Formula; Theory; Remark; Result
CH2CCHCCH adsorbed on the (100) facet of NiAl with Al as the terminating layer; rev-vdW-DF2; -; "ΔE_ZPE,ads 0.04 eV; net adsorbate charge (Bader partitioning of the electron density) -3.33 e; ΔΦ upon adsorption (1 adsorbate per 1.0 nm²) -0.18 eV; maximum harmonic vibrational wavenumber of the adsorbate 3051 cm⁻¹"
adsorbed SiCl3N(CH3)2 on Si/Ti-terminated Ti5Si3(0001); rev-vdW-DF2; "the program warned about an electronic state; some starts fell apart, so it may be short-lived"; "ΔE_ZPE,ads 0.03 eV; net adsorbate charge (Bader partitioning of the electron density) -0.25 e; ΔΦ upon adsorption (1 adsorbate per 1.44 nm²) -0.72 eV; maximum harmonic vibrational wavenumber of the adsorbate 3044 cm⁻¹"